Simulation summary

1. θ-Al2O3 in C2/m, complex of an O vacancy and a Si dopant on an Al site, q = 0, 3-coordinate O site, point group C1: HSE06 at r2SCAN's lattice average distance between the defect Si atom and 3 neighboring O atoms 1.724 angstrom